Computed values

At the r2SCAN meta-GGA level, Cu2InF6 [Pnnm, #58] shows a root mean square displacement (RMSD) of F along the crystallographic a axis at 298 K of 0.149 Å, a F rms displacement from equilibrium along b, ⟨u_b²⟩^(1/2), at 298 K of 0.129 Å and a u_rms,∥c(F, 298 K) of 0.133 Å.

At the r2SCAN meta-GGA level, Ag2ZnSiS4 [Pc] shows a root mean square displacement (RMSD) of Ag along the crystallographic a axis at 298 K of 0.151 Å, an Ag rms displacement from equilibrium along b, ⟨u_b²⟩^(1/2), at 298 K of 0.179 Å, a u_rms,∥c(Ag, 298 K) of 0.166 Å, a root mean square displacement (RMSD) of Zn along the crystallographic a axis at 298 K of 0.120 Å, a Zn rms displacement from equilibrium along b, ⟨u_b²⟩^(1/2), at 298 K of 0.124 Å and a u_rms,∥c(Zn, 298 K) of 0.123 Å.

At the r2SCAN meta-GGA level, CuGa3As2Se2 [P-4m2] shows a u_rms,∥c(Se, 298 K) of 0.090 Å and a √⟨u_⊥c²⟩ of Se at 298 K of 0.092 Å.

At the r2SCAN meta-GGA level, Sr2Zn2As3 [C2/m, #12] shows a root mean square displacement (RMSD) of As along the crystallographic a axis at 298 K of 0.090 Å, an As rms displacement from equilibrium along b, ⟨u_b²⟩^(1/2), at 298 K of 0.091 Å and a u_rms,∥c(As, 298 K) of 0.087 Å.

At the r2SCAN meta-GGA level, Ti3B4 [Immm, #71] shows a root mean square displacement (RMSD) of Ti along the crystallographic a axis at 298 K of 0.049 Å, a Ti rms displacement from equilibrium along b, ⟨u_b²⟩^(1/2), at 298 K of 0.048 Å, a u_rms,∥c(Ti, 298 K) of 0.047 Å, a root mean square displacement (RMSD) of B along the crystallographic a axis at 298 K of 0.055 Å, a B rms displacement from equilibrium along b, ⟨u_b²⟩^(1/2), at 298 K of 0.062 Å and a u_rms,∥c(B, 298 K) of 0.059 Å.

At the r2SCAN meta-GGA level, MgIn2N2 [R-3m, #166] shows a u_rms,∥c(Mg, 298 K) of 0.079 Å, a √⟨u_⊥c²⟩ of Mg at 298 K of 0.092 Å, a u_rms,∥c(In, 298 K) of 0.068 Å, a √⟨u_⊥c²⟩ of In at 298 K of 0.071 Å, a u_rms,∥c(N, 298 K) of 0.078 Å and a √⟨u_⊥c²⟩ of N at 298 K of 0.074 Å.

At the r²SCAN+rVV10 level, La3HfSb5 [P63/mcm, #193] shows a u_rms,∥c(La, 298 K) of 0.086 Å, a √⟨u_⊥c²⟩ of La at 298 K of 0.092 Å, a u_rms,∥c(Hf, 298 K) of 0.076 Å, a √⟨u_⊥c²⟩ of Hf at 298 K of 0.081 Å, a u_rms,∥c(Sb, 298 K) of 0.088 Å and a √⟨u_⊥c²⟩ of Sb at 298 K of 0.087 Å.

According to r2SCAN meta-GGA, Hf(AsO4)F [C2/m] has a root mean square displacement (RMSD) of Hf along the crystallographic a axis at 298 K of 0.062 Å, a Hf rms displacement from equilibrium along b, ⟨u_b²⟩^(1/2), at 298 K of 0.059 Å, a u_rms,∥c(Hf, 298 K) of 0.067 Å, a root mean square displacement (RMSD) of As along the crystallographic a axis at 298 K of 0.060 Å, an As rms displacement from equilibrium along b, ⟨u_b²⟩^(1/2), at 298 K of 0.066 Å and a u_rms,∥c(As, 298 K) of 0.057 Å.

At the r²SCAN+U level, MgNiO2 [I41/amd] shows a u_rms,∥c(Mg, 298 K) of 0.064 Å, a √⟨u_⊥c²⟩ of Mg at 298 K of 0.065 Å, a u_rms,∥c(Ni, 298 K) of 0.059 Å, a √⟨u_⊥c²⟩ of Ni at 298 K of 0.058 Å, a u_rms,∥c(O, 298 K) of 0.065 Å and a √⟨u_⊥c²⟩ of O at 298 K of 0.064 Å.

According to r2SCAN meta-GGA, Sr3AgSbO6 [R-3c, #167] has a u_rms,∥c(O, 298 K) of 0.088 Å and a √⟨u_⊥c²⟩ of O at 298 K of 0.092 Å.

At the r2SCAN meta-GGA level, K4IrO4 [C2/m, #12] shows a root mean square displacement (RMSD) of O along the crystallographic a axis at 298 K of 0.163 Å, an O rms displacement from equilibrium along b, ⟨u_b²⟩^(1/2), at 298 K of 0.101 Å and a u_rms,∥c(O, 298 K) of 0.146 Å.

According to r2SCAN meta-GGA, CaRhIn [Pnma, #62] has a root mean square displacement (RMSD) of In along the crystallographic a axis at 298 K of 0.098 Å, an In rms displacement from equilibrium along b, ⟨u_b²⟩^(1/2), at 298 K of 0.096 Å and a u_rms,∥c(In, 298 K) of 0.094 Å.

At the r2SCAN meta-GGA level, Zr3GeO [Cmcm, #63] shows a root mean square displacement (RMSD) of O along the crystallographic a axis at 298 K of 0.080 Å, an O rms displacement from equilibrium along b, ⟨u_b²⟩^(1/2), at 298 K of 0.071 Å and a u_rms,∥c(O, 298 K) of 0.072 Å.

At the r2SCAN meta-GGA level, Mn2Ga5 [P4/mbm] shows a u_rms,∥c(Mn, 298 K) of 0.074 Å, a √⟨u_⊥c²⟩ of Mn at 298 K of 0.076 Å, a u_rms,∥c(Ga, 298 K) of 0.088 Å and a √⟨u_⊥c²⟩ of Ga at 298 K of 0.085 Å.

According to r²SCAN+U, Ga2CrMoO6 [C2/c] has a root mean square displacement (RMSD) of Ga along the crystallographic a axis at 298 K of 0.064 Å, a Ga rms displacement from equilibrium along b, ⟨u_b²⟩^(1/2), at 298 K of 0.067 Å, a u_rms,∥c(Ga, 298 K) of 0.064 Å, a root mean square displacement (RMSD) of Cr along the crystallographic a axis at 298 K of 0.062 Å, a Cr rms displacement from equilibrium along b, ⟨u_b²⟩^(1/2), at 298 K of 0.058 Å and a u_rms,∥c(Cr, 298 K) of 0.057 Å.

According to r2SCAN meta-GGA, MgNb2S4 [Pnnm, #58] has a root mean square displacement (RMSD) of S along the crystallographic a axis at 298 K of 0.071 Å, a S rms displacement from equilibrium along b, ⟨u_b²⟩^(1/2), at 298 K of 0.070 Å and a u_rms,∥c(S, 298 K) of 0.071 Å.

According to r2SCAN meta-GGA, SrHo2S4 [Pnma, #62] has a root mean square displacement (RMSD) of S along the crystallographic a axis at 298 K of 0.095 Å, a S rms displacement from equilibrium along b, ⟨u_b²⟩^(1/2), at 298 K of 0.084 Å and a u_rms,∥c(S, 298 K) of 0.091 Å.

At the r²SCAN+rVV10 level, CaAl4Te7 [Pmn21, #31] shows a root mean square displacement (RMSD) of Ca along the crystallographic a axis at 298 K of 0.169 Å, a Ca rms displacement from equilibrium along b, ⟨u_b²⟩^(1/2), at 298 K of 0.147 Å, a u_rms,∥c(Ca, 298 K) of 0.154 Å, a root mean square displacement (RMSD) of Al along the crystallographic a axis at 298 K of 0.118 Å, an Al rms displacement from equilibrium along b, ⟨u_b²⟩^(1/2), at 298 K of 0.124 Å and a u_rms,∥c(Al, 298 K) of 0.124 Å.

According to r2SCAN meta-GGA, YCu3(OH)6Cl3 [P-3m1, #164] has a u_rms,∥c(Y, 298 K) of 0.126 Å, a √⟨u_⊥c²⟩ of Y at 298 K of 0.079 Å, a u_rms,∥c(Cu, 298 K) of 0.124 Å, a √⟨u_⊥c²⟩ of Cu at 298 K of 0.088 Å, a u_rms,∥c(O, 298 K) of 0.104 Å and a √⟨u_⊥c²⟩ of O at 298 K of 0.091 Å.

According to r²SCAN+rVV10, Ba3Sc2S6 [I4/mmm] has a u_rms,∥c(Ba, 298 K) of 0.097 Å, a √⟨u_⊥c²⟩ of Ba at 298 K of 0.111 Å, a u_rms,∥c(Sc, 298 K) of 0.096 Å, a √⟨u_⊥c²⟩ of Sc at 298 K of 0.082 Å, a u_rms,∥c(S, 298 K) of 0.118 Å and a √⟨u_⊥c²⟩ of S at 298 K of 0.116 Å.

At the r2SCAN meta-GGA level, Ba6Re2ON6 [R-3, #148] shows a u_rms,∥c(N, 298 K) of 0.143 Å and a √⟨u_⊥c²⟩ of N at 298 K of 0.107 Å.

According to r2SCAN meta-GGA, SrZnO2 [P3121, #152] has a u_rms,∥c(Sr, 298 K) of 0.118 Å, a √⟨u_⊥c²⟩ of Sr at 298 K of 0.108 Å, a u_rms,∥c(Zn, 298 K) of 0.094 Å, a √⟨u_⊥c²⟩ of Zn at 298 K of 0.094 Å, a u_rms,∥c(O, 298 K) of 0.119 Å and a √⟨u_⊥c²⟩ of O at 298 K of 0.113 Å.

At the r²SCAN+rVV10 level, AgCd2InS4 [Cm, #8] shows a root mean square displacement (RMSD) of In along the crystallographic a axis at 298 K of 0.128 Å, an In rms displacement from equilibrium along b, ⟨u_b²⟩^(1/2), at 298 K of 0.127 Å, a u_rms,∥c(In, 298 K) of 0.147 Å, a root mean square displacement (RMSD) of S along the crystallographic a axis at 298 K of 0.145 Å, a S rms displacement from equilibrium along b, ⟨u_b²⟩^(1/2), at 298 K of 0.140 Å and a u_rms,∥c(S, 298 K) of 0.145 Å.

At the r2SCAN meta-GGA level, MgZrPd2Sb2 [I-42d] shows a u_rms,∥c(Sb, 298 K) of 0.074 Å and a √⟨u_⊥c²⟩ of Sb at 298 K of 0.074 Å.